First-principles data

We ran derived from AMSET without the carriers' screening of phonons (r²SCAN's bands fitted to HSE06's, with spin-orbit coupling), and from the phonons' Boltzmann equation (r²SCAN+rVV10) on Ca2ZnP2 (space group Cmc21) and found that its peak figure of merit with electrons at 600 K for the lattice scaled from 300 K is 0.216.